Calculated properties

| crystal | space group | system | functional | average volume per atom [Å3/atom] |
|---|---|---|---|---|
| TaVCN | #25 | pressurized to 4 GPa | DFT-PBE | 10 |
| InGaSb2 | #1 | Cm site ordering, fraction of unlike pairs = 58% | DFT (LDA) | 31 |